First-principles data

[PBEsol ΔSCF on r2SCAN+rVV10 geometries] clean α-Al2O3(0001), Al atom (bonded to O and 2 C, and to 3 O of the surface) of intact adsorbed AlMe2(OiPr), adsorbed at a surface density of 0.73 × 10¹⁴ per cm² (remark: its lab check passed, but had no case like this; at best metastable, as a reacted form is lower): aluminum 2p3/2 core-electron binding energy shift (ΔCEBE) from the same level in the substrate = 1.20 eV
[RPBE ΔSCF on r2SCAN+rVV10 geometries] clean RuAl(110), surface Al atom (bonded to 6 Ru and 3 Al, and to 2 C and W of the adsorbate; 0.1 Å below the adsorbate-free surface's top heavy atom) beside intact adsorbed W(CO)6, adsorbed at a surface density of 1.00 × 10¹⁴ per cm² (remark: its lab check passed, but had no case like this; at best metastable, as a reacted form is lower): aluminum 2p3/2 core-electron binding energy shift (ΔCEBE) from the same level in the substrate = 0.78 eV